S(P)-V(P) in InP (charge +1, spin 1/2, about C1 symmetry, nucleus: P with 4 In at 2.55 to 2.57 Å, 2.57 Å from the atom with the most spin) was studied in PBEsol on HSE06 geometries (remark: this charge is never the stable one), where its net spin on the atom (in its Voronoi cell) equals 0.058 electrons.
O(C)-Si(C) in 4H-SiC in P6₃mc (4H polytype, charge +1, spin 1/2, on the hexagonal site of C and the quasi-cubic site of C, about Cs symmetry, nucleus: Si with 4 C at 1.86 to 1.90 Å, 3.1 Å from the atom with the most spin, mean of 2 alike) was studied in r²SCAN on HSE06 geometries (remark: this charge is never the stable one), where its net spin on the atom (in its Voronoi cell) equals 0.008 electrons.
Within PBEsol on HSE06 geometries, Bi(Sn) in rutile SnO₂ in P4₂/mnm (charge 0, spin 1/2, about D2h symmetry, nucleus: Sn with 6 O at 2.05 to 2.08 Å, 3.25 Å from the atom with the most spin, mean of 2 alike) is found to have a net spin on the atom (in its Voronoi cell) of 0.005 electrons.
Nb(Zr)-V(O) in baddeleyite (ZrO₂) (charge 0, spin 1/2, on the O site with 4 Zr at a mean 2.21 Å, about C1 symmetry, nucleus: Zr with 7 O at 2.05 to 2.28 Å, 3.41 Å from the atom with the most spin) was studied in r²SCAN on HSE06 geometries, where its net spin on the atom (in its Voronoi cell) equals 0.010 electrons.
Within DD-PBE0 on HSE06 geometries, Ga(Si)-Mnᵢ in Si (charge +1, spin 5/2, about C3v symmetry, nucleus: Si with 4 Si at 2.36 to 2.42 Å and 1 Mn at 2.82 Å, 2.82 Å from the atom with the most spin, mean of 3 alike) is found to have a net spin on the atom (in its Voronoi cell) of 0.040 electrons.
As(Ga)-Sn(Ga) in GaAs (charge 0, spin 1/2, about Cs symmetry, nucleus: Ga with 4 As at 2.45 to 2.46 Å, 8.1 Å from the atom with the most spin, mean of 2 alike) was studied in r²SCAN on HSE06 geometries, where its net spin on the atom (in its Voronoi cell) equals 0.005 electrons.
Within HSE06, Tc on C's site in C in Fd-3m (charge +1, spin 1, about Td symmetry, nucleus: Tc with 12 C at 1.84 to 2.58 Å, part of the defect and with the most spin) is found to have a net spin on the atom (in its Voronoi cell) of 1.580 electrons, a net s spin on the atom (in its PAW sphere) of 0.012 electrons, a net p spin on the atom (in its PAW sphere) of -0.005 electrons, a net d spin on the atom (in its PAW sphere) of 1.516 electrons and a net f spin on the atom (in its PAW sphere) of -0.001 electrons.
Within r²SCAN on HSE06 geometries, Cd(Ga)-Zn(Ga) in GaN (charge 0, spin 1, about C1 symmetry, nucleus: Cd with 4 N at 2.12 to 2.23 Å, part of the defect, 2.17 Å from the atom with the most spin) is found to have a net spin on the atom (in its Voronoi cell) of 0.063 electrons.
F on O's site next to Mg on Hf's site in HfO2 in Pca21 (charge 0, spin 1/2, on the O site with 3 Hf at a mean 2.10 Å, about C1 symmetry, nucleus: F with 2 Hf at 2.10 to 2.22 Å and 1 Mg at 2.33 Å, part of the defect, 3.06 Å from the atom with the most spin) was studied in HSE06 (remark: this charge is never the stable one; the electron may be partly the host's own), where its net spin on the atom (in its Voronoi cell) equals 0.001 electrons and its net p spin on the atom (in its PAW sphere) equals 0.001 electrons.
Within HSE06, C on N's site next to C on N's site in Si2N2O in Cmc21 (charge 0, spin 1, about C1 symmetry, nucleus: Si with 1 O at 1.62 Å, 2 N at 1.72 to 1.73 Å and 1 C at 1.80 Å, 4.15 Å from the atom with the most spin) is found to have a net spin on the atom (in its Voronoi cell) of 0.015 electrons, a net s spin on the atom (in its PAW sphere) of -0.004 electrons, a net p spin on the atom (in its PAW sphere) of -0.005 electrons and a net d spin on the atom (in its PAW sphere) of 0.008 electrons.
Co(Ti) in tetragonal SrTiO₃ (charge -1, spin 2, about C1 symmetry, nucleus: Ti with 6 O at 1.87 to 2.06 Å, 3.88 Å from the atom with the most spin) was studied in DD-PBE0 on HSE06 geometries (remark: the ground state is unsure; some of the distortion may be the host's own), where its net spin on the atom (in its Voronoi cell) equals 0.013 electrons.
Within DD-PBE0 on HSE06 geometries, Ni(Si) in zinc-blende SiGe (an ordered alloy, charge -2, spin 1, about C3v symmetry, nucleus: Si with 4 Ge at 2.40 to 2.41 Å, 3.87 Å from the atom with the most spin, mean of 6 alike) is found to have a net spin on the atom (in its Voronoi cell) of 0.037 electrons.